First-principles data

- ordered NbSe$_{0.5}$Te$_{1.5}$ [P3m1, #156]: HSE06 calculated band gap 0.00 eV
- ordered Hf$_{0.5}$Zr$_{0.5}$C [Fd$\bar{3}$m, #227]: PBEsol calculated band gap 0.00 eV
- ordered Hf$_{0.5}$Zr$_{0.5}$O$_2$ [P4/mmm, #123]: HSE06 calculated band gap 5.00 eV
- zinc-blende SnC [F$\bar{4}$3m, #216], -1.6% uniaxial deformation along [110]: HSE06@PBE calculated band gap 1.51 eV